TaIrSi (F-43m, cubic), (001) biaxial strain, ε = -1.5% by hybrid DFT (HSE06) => computed band gap Eg 1.1 eV
calcium hafnate (C2/m, monoclinic) by hybrid DFT (HSE06) => computed band gap Eg 5.2 eV
GaAl5SbAs5 (P3m1, trigonal), under biaxial strain of -4.5% in the (0001) plane, other dimensions fixed by hybrid DFT (HSE06) => computed band gap Eg 0.7 eV
Sr2Sc2O5 (C2/m, monoclinic) by DFT (PBEsol) => computed band gap Eg 3.6 eV
Al2B4N5Sb (R3, rhombohedral), with the lattice vectors of Al2B4N5As by N12 => computed band gap Eg 2.6 eV
KRhSe2 (R3m, rhombohedral) by r2SCANh => computed band gap Eg 1.7 eV
CdBePH (P3m1) by hybrid DFT (HSE06) => computed band gap Eg 0.0 eV
AlBiO3 (C2/m, monoclinic), (001) biaxial strain, ε = -1% by DFT (LDA) => computed band gap Eg 2.6 eV
Al3As2Sb (Imm2, orthorhombic), (010) biaxial strain, ε = +3% by hybrid DFT (HSE06) => computed band gap Eg 1.7 eV
Li2AlGaS3Se (P1) by hybrid DFT (HSE06) => computed band gap Eg 4.3 eV
beryllium selenide (P42/mnm, tetragonal) by hybrid DFT (HSE06) => computed band gap Eg 3.8 eV; vs experiment: BeSe (F-43m): band gap 4.2 eV
TiRuIrAl (F-43m) by hybrid DFT (HSE06) => computed band gap Eg 0.9 eV
ordered In0.25Ga0.75P0.75Sb0.25 (R3m, rhombohedral) by DFT (PBEsol) => computed band gap Eg 0.0 eV
cadmium cyanamide (C2/m, monoclinic) by DFT (PBEsol) => computed band gap Eg 2.3 eV
Be2CuGaTe4 (I-42m, tetragonal) by DD-r2SCANH => computed band gap Eg 1.7 eV
ordered ZnS0.25Se0.5Te0.25 (Pmm2, orthorhombic), +1.2% shear deformation between [100] and [010] by GLLB-SC => computed band gap Eg 1.8 eV